| Crystal | System | Functional | Remark | Al 2p3/2 CLS relative to the substrate component [eV] |
|---|---|---|---|---|
| Al2O3(1-102) (α phase, hydroxylated, terminal OH: 4.1 nm⁻², bridging OH: 4.1 nm⁻²) | surface Al atom (bonded to 5 O, and to Cl of the adsorbate; 1.7 Å below the adsorbate-free surface's top heavy atom; one of 2 alike) beside intact adsorbed HfCl4, adsorbed at an areal density of 0.82/nm² | PBEsol ΔSCF on r2SCAN+rVV10 geometries | its lab check passed, but had no case like this; a bond of the surface opens | 0.06 |
| bare (10-10) face of AlN | surface Al atom (bonded to 3 N, and to C of the adsorbate; level with the adsorbate-free surface's top heavy atom) beside intact adsorbed CF2, adsorbed at an areal density of 1.08/nm² | HSE06 ΔSCF on r2SCAN+rVV10 geometries | its lab check passed, but had no case like this; at best metastable, as a reacted form is lower | 0.03 |